Compound; Symmetry; System; Theory; c-axis lattice thermal conductivity at 300 K from the Boltzmann transport equation with r2SCAN [W m⁻¹ K⁻¹]
BeGaBSe4; I-4; temperature: 300; r²SCAN+rVV10; 19.95
K2PbUO6; Fm-3m; temperature: 300; r2SCAN; 4.12
Mg4HgCd4S9; P3m1; temperature: 300; r2SCAN; 1.11
LiCuAsP3; P2_1; temperature: 300; r²SCAN+rVV10; 5.15